DFT results

| Compound | Symmetry | System | Theory | Remark | Result |
|---|---|---|---|---|---|
| V3Ir2 | P4/mmm | - | AM05 | - | D(E) averaged from about 0.2 eV below to about 0.2 eV above EF 0.984 states/eV per atom |
| Sc2AlSb | Cmcm | on the lattice of Sc2SnSb | DFT (PBEsol) | - | D(E) averaged from about 0.2 eV below to about 0.2 eV above EF 0.600 states/eV per atom; polycrystalline shear modulus in the Voigt-Reuss-Hill approximation 29.48 GPa; Hill-averaged Young's modulus 75.44 GPa; Hill-averaged Poisson ratio 0.279; speed of sound (longitudinal, polycrystalline) 4.808 km/s; polycrystalline transverse sound velocity 2.660 km/s |
| CaAg6Sn2 | P4/mmm | - | DFT-LDA | - | D(E) averaged from about 0.2 eV below to about 0.2 eV above EF 0.240 states/eV per atom |
| Ti8Ge | I4/mmm | - | r2SCAN meta-GGA | - | D(E) averaged from about 0.2 eV below to about 0.2 eV above EF 1.126 states/eV per atom |
| YGa | Cmcm | +2% uniaxial strain along [100] | BEEF-vdW | - | D(E) averaged from about 0.2 eV below to about 0.2 eV above EF 0.829 states/eV per atom; avg. Fermi velocity vF 2.962 10⁵ m/s |
| V2CrS4Se2 | P3m1 | - | DFT-LDA | doubtful: the smearing may have much effect on the result | D(E) averaged from about 0.2 eV below to about 0.2 eV above EF 0.778 states/eV per atom; largest single-site spin moment (m_max) 0.001 μB |
| Hf3RuRh2 | P4/mmm | at 4 GPa | r2SCAN meta-GGA | - | D(E) averaged from about 0.2 eV below to about 0.2 eV above EF 0.673 states/eV per atom |
| GdH3 | P63/mmc | +2% biaxial strain in the (0001) plane | mBEEF | - | D(E) averaged from about 0.2 eV below to about 0.2 eV above EF 0.016 states/eV per atom; largest single-site spin moment (m_max) 6.846 μB; energy relative to the unstrained structure 4.963 meV per atom; average of the two in-plane principal stresses (tension taken as positive) 4.047 GPa |
| Cu6Sn | R-3m | - | DFT-LDA | - | D(E) averaged from about 0.2 eV below to about 0.2 eV above EF 0.287 states/eV per atom |
| SrRh2SiGe | I4mm | - | DFT (PBEsol) | - | D(E) averaged from about 0.2 eV below to about 0.2 eV above EF 0.314 states/eV per atom |
| Cu2Te3 | R-3m | - | LDA (VWN) | - | D(E) averaged from about 0.2 eV below to about 0.2 eV above EF 0.560 states/eV per atom |
| Ba2Pd2Ag | C2/c | - | HSE12 | - | D(E) averaged from about 0.2 eV below to about 0.2 eV above EF 0.325 states/eV per atom |
| BiTe | P63/mmc | - | WC | doubtful | D(E) averaged from about 0.2 eV below to about 0.2 eV above EF 0.633 states/eV per atom |
| In3As2Sb | Immm | - | rev-vdW-DF2 | - | D(E) averaged from about 0.2 eV below to about 0.2 eV above EF 0.557 states/eV per atom |
| TaRu8 | I4/mmm | +0.5% uniaxial strain along [001] | DFT (PBEsol) | - | D(E) averaged from about 0.2 eV below to about 0.2 eV above EF 1.114 states/eV per atom; energy relative to the unstrained structure 0.331 meV per atom; tension-positive uniaxial stress 1.598 GPa |
| Hf2NbIn | Cmcm | - | HISS | - | D(E) averaged from about 0.2 eV below to about 0.2 eV above EF 0.672 states/eV per atom |
| NbNi3 | Pmmn | +0.75% shear strain between [010] and [100] | BEEF-vdW | - | D(E) averaged from about 0.2 eV below to about 0.2 eV above EF 0.649 states/eV per atom |
| CaAg6Ge2 | P4/mmm | -2% biaxial strain in the (001) plane | SOGGA | - | D(E) averaged from about 0.2 eV below to about 0.2 eV above EF 0.307 states/eV per atom; average of the two in-plane principal stresses (tension taken as positive) -1.444 GPa |
| MnFe4Ni3 | Pmm2 | - | AM05 | doubtful | D(E) averaged from about 0.2 eV below to about 0.2 eV above EF 1.152 states/eV per atom; degree of spin polarisation around EF -7.47 %; largest single-site spin moment (m_max) 2.583 μB |
| Ag5Si3 | C2/m | - | r2SCAN meta-GGA | - | D(E) averaged from about 0.2 eV below to about 0.2 eV above EF 0.310 states/eV per atom |
| V3Cr3Ge2 | Pmm2 | - | DFT-LDA | - | D(E) averaged from about 0.2 eV below to about 0.2 eV above EF 0.484 states/eV per atom |
| RePd6Au2 | C2/m | +0.5% biaxial strain in the (010) plane | r2SCAN meta-GGA | - | D(E) averaged from about 0.2 eV below to about 0.2 eV above EF 1.098 states/eV per atom; energy relative to the unstrained structure 0.456 meV per atom; average of the two in-plane principal stresses (tension taken as positive) 0.871 GPa |
| Sc4CGa2 | I4/mmm | - | vdW-DF-cx | - | D(E) averaged from about 0.2 eV below to about 0.2 eV above EF 0.469 states/eV per atom |
| Ni6AgAl2 | Fmmm | - | DFT (PBEsol) | - | D(E) averaged from about 0.2 eV below to about 0.2 eV above EF 0.844 states/eV per atom |